Calculated properties

* Zn₃GaRhO₆ (R3m), for T = 300 K: DFT (r2SCAN) median group speed of heat-carrying modes in the direction of best heat conduction 2.5 km s⁻¹, median lifetime of the phonons responsible for heat conduction along the easiest heat-flow direction 20 ps
* InGeSbO₆ (P4₂nm), for T = 300 K: DFT (r2SCAN) κ_L along a in a single 100 nm grain 11 W/(m K), single-grain lattice thermal conductivity κ_l (b axis, 100 nm grain) 11 W/(m K), κ_L along c in a single 100 nm grain 10 W/(m K)
* Ga₂CrMoO₆ (C2/c), for T = 300 K: r2SCAN+U 100 × F_cubic/F_harmonic at classical thermal displacements 15, percent 4-phonon contribution to τ⁻¹ of heat-carrying phonons 3, percentage of κ_lat carried by phonon coherences 1
* Ca₄P₂Te (Fd3̄m): r2SCAN+rVV10 largest phonon frequency in the Brillouin zone 327 cm^-1, maximum longitudinal phonon frequency at the Gamma point 327 cm^-1, average phonon frequency ⟨ω⟩ 175 cm^-1, Debye temperature from the mean phonon frequency 336 K, width of the widest forbidden frequency range between phonon bands 18 cm^-1, zero-point energy 32.6 meV/atom
* V₅Te₄ (C2/m): DFT (r2SCAN) mean atomic volume 22 Å^3/atom
* InCl₃ (C2/m), p-type transport: r2SCAN with spin–orbit coupling peak relaxation-time-normalized power factor at 300 K 16 ×10¹⁰ W/(m K² s), peak relaxation-time-normalized power factor at 600 K 24 ×10¹⁰ W/(m K² s), peak relaxation-time-normalized power factor at 900 K 25 ×10¹⁰ W/(m K² s)
* LiNdP₄N₈ (Pnma): DFT (r2SCAN) Li rms displacement from equilibrium along a, ⟨u_a²⟩^(1/2), at 298 K 0.098 Å, u_rms(Li) along b at 298 K 0.093 Å, rms vibrational amplitude of lithium in the c direction at 298 K 0.092 Å, Nd rms displacement from equilibrium along a, ⟨u_a²⟩^(1/2), at 298 K 0.069 Å, u_rms(Nd) along b at 298 K 0.069 Å, rms vibrational amplitude of neodymium in the c direction at 298 K 0.065 Å
* CuCdGaS3 (Cm), electrons: r2SCAN with spin–orbit coupling (remark: The undoped crystal's own electrons and holes change the coefficient by 10 μV/K or more up to 10¹⁸ per cm³ at 900 K, and the second set's often at heavier doping and lower temperature too. Those values hang on the gap, and on giving electrons and holes the same relaxation time. r2SCAN usually makes a gap too narrow. HSE06 gives these bands a gap of 1.42 eV) 600 K Seebeck coefficient when doped to 1e+18 carriers per cubic centimeter -339 μV/K, 600 K Seebeck coefficient when doped to 1e+19 carriers per cubic centimeter -166 μV/K, 600 K Seebeck coefficient when doped to 1e+20 carriers per cubic centimeter -56 μV/K